Within LDA, Zr_{La} in cubic La3Se4 [I-43d] (1 in 12) is found to have a density of states N(E) averaged over approximately E_F ± 0.4 eV of 0.486 states/eV per atom.

P_{C} (next to 3 V and 3 Zr) in trigonal C2In2VZr3 [P3m1] (1 in 8) was studied in r2SCAN+D3(BJ)-ATM (remark: doubtful: the cells may be in different spin or electronic states, so their differences needn't come from the stated change), where its density of states N(E) averaged over approximately E_F ± 0.4 eV equals 0.409 states/eV per atom and its total spin moment per cell equals 2.352 μB.

Within r²SCAN, orthorhombic Bi3Nb4SbZr4 [Amm2] is found to have a density of states N(E) averaged over approximately E_F ± 0.4 eV of 0.523 states/eV per atom.

Within HSE, a neutral Pd vacancy in Ba2Pd6SnP [R-3m] (30-atom cell) (remark: doubtful: the average over energy may be far from the value at the Fermi level itself, and can even change the other way) is found to have a density of states N(E) averaged over approximately E_F ± 0.4 eV of 0.320 states/eV per atom.

Within PBEsol+SOC, orthorhombic Cu6NiPt5 [Immm] is found to have a density of states N(E) averaged over approximately E_F ± 0.4 eV of 1.149 states/eV per atom.

Co substituting for Cu in Ca2YCu2 [P4/mbm] (1 in 12) was studied in HSE, where its density of states N(E) averaged over approximately E_F ± 0.4 eV equals 0.579 states/eV per atom.

Within r²SCAN, Va_{Ni} (q = 0) (next to 4 Fe, 4 Ni and 4 Pt) in tetragonal Fe2Ni3Pt3 [I4122] (32-atom cell) is found to have a density of states N(E) averaged over approximately E_F ± 0.4 eV of 0.583 states/eV per atom, a spin polarization near E_F of -50.43 %, a total spin moment per cell of 40.28 μB and a largest single-site spin moment (m_max) of 3.448 μB.

Within GGA-PBEsol, Bi substituting for Pb in PtPb2 [I4/mcm] (1 in 16) is found to have a density of states N(E) averaged over approximately E_F ± 0.4 eV of 0.474 states/eV per atom.

Within r2SCAN-L, Fe_{Mn} (next to 1 Ag, 5 Mn and 8 Pd) in tetragonal AgMn4Pd5 [P4/mmm] (12.5% Fe) (remark: not the ground state) is found to have a density of states N(E) averaged over approximately E_F ± 0.4 eV of 0.450 states/eV per atom, a spin polarization near E_F of -43.61 %, a total spin moment per cell of 35.04 μB and a largest single-site spin moment (m_max) of 4.080 μB.

Hf_{Zr} (14-fold site) in orthorhombic Si3Zr5 [Fmmm] (1 in 20) was studied in LDA, where its density of states N(E) averaged over approximately E_F ± 0.4 eV equals 0.973 states/eV per atom.

Within r²SCAN, tetragonal As2SbSn4 [I-42m] is found to have a density of states N(E) averaged over approximately E_F ± 0.4 eV of 0.321 states/eV per atom.

Within PBEsol+D3, orthorhombic As4CdHg [F222] is found to have a density of states N(E) averaged over approximately E_F ± 0.4 eV of 0.127 states/eV per atom.

Within GGA-PBEsol, neutral antisite vanadium on the chromium sublattice in orthorhombic CrV5 [Cmmm] (24-atom cell) is found to have a density of states N(E) averaged over approximately E_F ± 0.4 eV of 1.450 states/eV per atom.

Within r2SCAN+SOC, Va_{Ta} (q = 0) in monoclinic Nb5Ta2 [C2/m] (28-atom cell) is found to have a density of states N(E) averaged over approximately E_F ± 0.4 eV of 1.283 states/eV per atom.

monoclinic As2Mo3P6W [Cm] was studied in HSE, where its density of states N(E) averaged over approximately E_F ± 0.4 eV equals 0.125 states/eV per atom.

Within r²SCAN, As_{Ge} (next to 4 Sn) in trigonal Ge7Sn5 [P3] (1 in 21) is found to have a density of states N(E) averaged over approximately E_F ± 0.4 eV of 0.183 states/eV per atom.

Within r2SCAN+rVV10, Ge_{Cr} (q = 0) in cubic CrGeV6 [Pm-3] (32-atom cell) is found to have a density of states N(E) averaged over approximately E_F ± 0.4 eV of 0.909 states/eV per atom.

hexagonal Te2V [P-6m2] was studied in rVV10, where its density of states N(E) averaged over approximately E_F ± 0.4 eV equals 0.620 states/eV per atom, its spin polarization near E_F equals -12.28 % and its largest single-site spin moment (m_max) equals 1.017 μB.

Nb2WTiO8 [Cmmm] was studied in GGA-PBEsol, where its density of states N(E) averaged over approximately E_F ± 0.4 eV equals 0.491 states/eV per atom, its Hill shear modulus equals 98.89 GPa, its isotropic Young's modulus in the Voigt–Reuss–Hill (VRH) scheme equals 262.9 GPa, its Poisson's ratio (Hill) equals 0.330, its v_L (polycrystal) equals 7.598 km/s and its transverse acoustic velocity v_T in polycrystalline form equals 3.832 km/s.

A neutral O vacancy (site 2 of 3) in Li4Fe3CoO8 [C2/m] (32-atom cell) was studied in HSE (remark: doubtful: the cells may be in different spin or electronic states, so their differences needn't come from the stated change), where its density of states N(E) averaged over approximately E_F ± 0.4 eV equals 0.003 states/eV per atom, its total spin moment per cell equals 14 μB and its largest single-site spin moment (m_max) equals 3.646 μB.

ZrTiZn4Al10 [P-1] was studied in HSE, where its density of states N(E) averaged over approximately E_F ± 0.4 eV equals 0.251 states/eV per atom and its mixing energy relative to TiZn2Al5 and ZrZn2Al5 in the C2/m structure equals 6.657 meV/atom.

Within GGA-PBEsol, tetragonal FeY4Zn3 [P4/mmm] is found to have a density of states N(E) averaged over approximately E_F ± 0.4 eV of 1.033 states/eV per atom, a spin polarization near E_F of -27.06 % and a largest single-site spin moment (m_max) of 1.603 μB.

Within HSE12s, Pt_{Pd} in tetragonal Pd2Si2Y [I4/mmm] (5.56% Pt) is found to have a density of states N(E) averaged over approximately E_F ± 0.4 eV of 0.374 states/eV per atom.

Within r2SCAN+SOC, Va_{In} (q = 0) (next to 2 P and 2 Sb) in orthorhombic In6NPSb4 [Pmm2] (24-atom cell) is found to have a density of states N(E) averaged over approximately E_F ± 0.4 eV of 0.389 states/eV per atom.